First-principles data

r2SCAN+DMFT at 600 K with no U on the anions gives V2WO6 (P4_2/mnm) (double counting: following, bands: r2scan, kelvin: 600, wavelength: 633) a reflectance at 633 nm by DMFT of 19 %, an absorption coefficient at 633 nm by DMFT of 11.0 per μm, a photon energy at which an insulator's absorption reaches 5 per μm by DMFT of 0.8 eV and a solar absorptance of a 200 nm film by DMFT of 83 %.
r2SCAN+DMFT at 600 K with no U on the anions predicts that CoRhIrS4 (Imma) (double counting: following, bands: r2scan, kelvin: 600, wavelength: 633) has a reflectance at 633 nm by DMFT of 38 %, an absorption coefficient at 633 nm by DMFT of 27.0 per μm, a photon energy at which an insulator's absorption reaches 5 per μm by DMFT of 0.7 eV and a solar absorptance of an insulator's 200 nm film by DMFT of 93 %.
r2SCAN+DMFT at 600 K with no U on the anions gives Cu3Ni2VO6 (C2/m) (double counting: following, bands: r2scan, kelvin: 600, wavelength: 633) a reflectance at 633 nm by DMFT of 22 %, an absorption coefficient at 633 nm by DMFT of 12.7 per μm, a photon energy at which an insulator's absorption reaches 5 per μm by DMFT of 1.3 eV and a solar absorptance of an insulator's 200 nm film by DMFT of 73 %.
r2SCAN+DMFT at 600 K with no U on the anions gives Ni5Mn3O12 (R-3) (double counting: following, bands: r2scan, kelvin: 600, wavelength: 633) a reflectance at 633 nm by DMFT of 25 %, an absorption coefficient at 633 nm by DMFT of 13.4 per μm, a photon energy at which an insulator's absorption reaches 5 per μm by DMFT of 0.8 eV and a solar absorptance of an insulator's 200 nm film by DMFT of 85 %.
r2SCAN+DMFT at 600 K with no U on the anions predicts that Pb2TiVO6 (P4mm) (double counting: following, bands: r2scan, kelvin: 600, wavelength: 633) has a reflectance at 633 nm by DMFT of 19 %, an absorption coefficient at 633 nm by DMFT of 3.5 per μm, a photon energy at which an insulator's absorption reaches 5 per μm by DMFT of 3.4 eV and a solar absorptance of an insulator's 200 nm film by DMFT of 30 %.
r2SCAN+DMFT at 600 K with no U on the anions gives WMo2O6 (P42/mnm) (double counting: following, bands: r2scan, kelvin: 600, wavelength: 633) a reflectance at 633 nm by DMFT of 29 %, an absorption coefficient at 633 nm by DMFT of 28.4 per μm, a photon energy at which an insulator's absorption reaches 5 per μm by DMFT of 0.5 eV and a solar absorptance of a 200 nm film by DMFT of 95 %.
r2SCAN+DMFT at 600 K with no U on the anions predicts that LaVO3 (Pnma) (double counting: following, bands: r2scan, kelvin: 600, wavelength: 633) (remark: as a metal, which may be false) has a reflectance at 633 nm by DMFT of 14 %.